First-principles data

r2SCAN + T-matrix and Boltzmann transport predicts that interstitial Si in α-Al2O3 in R-3c (charge +2, no free-carrier scattering, 1e20 defects/cm³, averaged over directions) (remark: this method missed its lab check on dopants that give free carriers; the defect's scattering is probably a little low) has a phonon thermal conductivity at 300 K including only the defect's force-constant perturbation and not its mass of 25.9 W/m·K.

r2SCAN + T-matrix and Boltzmann transport gives an Al dopant on a C site in 4H-silicon carbide (4H, hexagonal C site, q=+4, 1 unpaired e⁻, Al in a vacancy–interstitial-like position, free-carrier scattering neglected, orientation average) (remark: this method missed its lab check on dopants that give free carriers; the defect's scattering is probably a little low; leaves out scattering by the defect's spin or reorientation; rough, as its electronic state depends on the k-points) a phonon thermal conductivity at 300 K and a defect density of 1 × 10¹⁷ cm⁻³ of 425 W/m·K, a lattice thermal conductivity (LTC) with 1 × 10^18 defects/cm^3 at T = 300 K of 398 W/m·K, a kL (300 K, defect conc. 1e19 cm⁻³) of 283 W/m·K and a κph (T = 300 K, N_def = 1 × 10²⁰ cm⁻³) of 127 W/m·K.

HSE06 (partly with r2SCAN force constants) + T-matrix and Boltzmann transport predicts that interstitial Mg in baddeleyite-type hafnium oxide (1 × 10²⁰ defects per cm³ in the +2 charge state, phonon-carrier scattering not included, axes chosen so that a < b < c) (remark: the same calculation in r2SCAN missed its lab check on dopants that give free carriers; the defect's scattering is probably a little low; the host's anharmonic force constants fit less well than usual) has a κph (∥ a, 300 K) of 11.1 W/m·K, a lattice thermal conductivity along the b axis at 300 K of 11.5 W/m·K and a lattice contribution to the thermal conductivity normal to both the a and b axes at 300 K of 9.52 W/m·K.

PBEsol (partly with r2SCAN force constants) + T-matrix and Boltzmann transport gives Br on O's site in wurtzite ZnO in P63mc (charge +1, no free-carrier scattering, 1e20 defects/cm³, averaged over directions) (remark: the same calculation in r2SCAN missed its lab check on dopants that give free carriers; the defect's scattering is probably a little low) a lattice thermal conductivity κL at 300 K for a boundary mean free path of 20 nm of 8.32 W/m·K, a lattice thermal conductivity κL at 300 K for a boundary mean free path of 100 nm of 14.3 W/m·K and a lattice thermal conductivity κL at 300 K for a boundary mean free path of 1000 nm of 21.2 W/m·K.

PBEsol (partly with r2SCAN force constants) + T-matrix and Boltzmann transport predicts that a Mo dopant on an In site in wurtzite indium nitride in P6₃mc (+3 charge state, 1 × 10²⁰ defects per cm³, excluding scattering by free carriers, isotropic average) (remark: the same calculation in r2SCAN missed its lab check on dopants that give free carriers; the defect's scattering is probably a little low; the change in the bonds probably reaches beyond the atoms calculated; from a small supercell, whose images affect the defect strongly; the host's gap nearly or wholly closes in this functional) has a lattice thermal conductivity κL at 300 K including only the force-constant perturbation of the defect of 50.2 W/m·K.

r2SCAN + T-matrix and Boltzmann transport gives an Ag dopant on a Zn site in indium gallium zinc oxide (ZnInGaO₄) in R3m (ordered approximant, +1 charged defect, excl. free-carrier scattering, directional avg.) (remark: this method missed its lab check on dopants that give free carriers; the defect's scattering is probably a little low; the real, disordered material conducts heat much less well) a phonon thermal conductivity at 300 K and a defect density of 1 × 10¹⁷ cm⁻³ of 24.0 W/m·K, a lattice thermal conductivity (LTC) with 1 × 10^18 defects/cm^3 at T = 300 K of 23.8 W/m·K, a kL (300 K, defect conc. 1e19 cm⁻³) of 22.7 W/m·K, a κph (T = 300 K, N_def = 1 × 10²⁰ cm⁻³) of 18.3 W/m·K and a lattice part of the thermal conductivity at 300 K with 1 × 10²¹ defects per cm³ of 10.6 W/m·K.

r2SCAN + T-matrix and Boltzmann transport predicts that interstitial Cl in c-boron nitride (+1 charge state, excluding phonon scattering by free carriers) (remark: this method missed its lab check on dopants that give free carriers; the defect's scattering is probably a little low; may not be converged in the phonon mesh; rough, as a distortion around the defect is nearly unstable) has a phonon thermal conductivity at 300 K and a defect density of 1 × 10¹⁷ cm⁻³ of 808 W/m·K, a lattice thermal conductivity (LTC) with 1 × 10^18 defects/cm^3 at T = 300 K of 770 W/m·K, a kL (300 K, defect conc. 1e19 cm⁻³) of 578 W/m·K, a κph (T = 300 K, N_def = 1 × 10²⁰ cm⁻³) of 213 W/m·K and a lattice part of the thermal conductivity at 300 K with 1 × 10²¹ defects per cm³ of 37.9 W/m·K.

r2SCAN + T-matrix and Boltzmann transport gives Cl on Sb's site in AlSb in F-43m (neutral, Cl relaxed off the site, like an interstitial beside a vacancy) (remark: this method missed its lab check) a phonon thermal conductivity at 300 K and a defect density of 1 × 10¹⁷ cm⁻³ of 62.4 W/m·K, a lattice thermal conductivity (LTC) with 1 × 10^18 defects/cm^3 at T = 300 K of 59.1 W/m·K, a kL (300 K, defect conc. 1e19 cm⁻³) of 41.9 W/m·K, a κph (T = 300 K, N_def = 1 × 10²⁰ cm⁻³) of 16.6 W/m·K and a lattice part of the thermal conductivity at 300 K with 1 × 10²¹ defects per cm³ of 5.35 W/m·K.

PBEsol (partly with r2SCAN force constants) + T-matrix and Boltzmann transport predicts that interstitial C in beta-silicon nitride in P6₃/m (-2 charge state, excluding phonon scattering by free carriers, isotropic average) (remark: the same calculation in r2SCAN missed its lab check on dopants that give free carriers; the defect's scattering is probably a little low; this method makes the pure crystal's conductivity far too high) has a phonon thermal conductivity at 300 K and a defect density of 1 × 10¹⁷ cm⁻³ of 163 W/m·K, a lattice thermal conductivity (LTC) with 1 × 10^18 defects/cm^3 at T = 300 K of 160 W/m·K, a kL (300 K, defect conc. 1e19 cm⁻³) of 139 W/m·K and a κph (T = 300 K, N_def = 1 × 10²⁰ cm⁻³) of 73.7 W/m·K.

PBEsol (partly with r2SCAN force constants) + T-matrix and Boltzmann transport gives an Ir dopant on a Ga site in β-gallium oxide in C2/m (octahedral Ga site, neutral charge state, defect concentration 1 × 10²⁰ cm⁻³, directionally averaged) (remark: the same calculation in r2SCAN missed its lab check) a lattice thermal conductivity κL at 300 K for a boundary mean free path of 20 nm of 5.45 W/m·K, a lattice thermal conductivity κL at 300 K for a boundary mean free path of 100 nm of 8.65 W/m·K and a lattice thermal conductivity κL at 300 K for a boundary mean free path of 1000 nm of 12.8 W/m·K.

PBEsol (partly with r2SCAN force constants) + T-matrix and Boltzmann transport gives a Ru dopant on an Al site in 2H-aluminum nitride (orientation-averaged, defect charge -2, spin moment 3 μB, concentration 1·10²⁰ cm⁻³, neglecting scattering by free electrons and holes) (remark: the same calculation in r2SCAN missed its lab check on dopants that give free carriers; the defect's scattering is probably a little low; leaves out scattering by the defect's spin or reorientation) a lattice thermal conductivity κL at 300 K for a boundary mean free path of 20 nm of 24.4 W/m·K, a lattice thermal conductivity κL at 300 K for a boundary mean free path of 100 nm of 45.2 W/m·K and a lattice thermal conductivity κL at 300 K for a boundary mean free path of 1000 nm of 65.6 W/m·K.

r2SCAN + T-matrix and Boltzmann transport predicts that a substitutional Br dopant in diamond cubic silicon (1 × 10²⁰ cm⁻³ defects in the +2 charge state, 1 unpaired electron each, excluding scattering by free carriers) (remark: this method missed its lab check on dopants that give free carriers; leaves out scattering by the defect's spin or reorientation; rough, as an atom is too loosely held to be harmonic) has a LTC at 300 K with the defect modelled solely by its mass difference ΔM of 97.9 W/m·K and a lattice thermal conductivity κL at 300 K including only the force-constant perturbation of the defect of 65.2 W/m·K.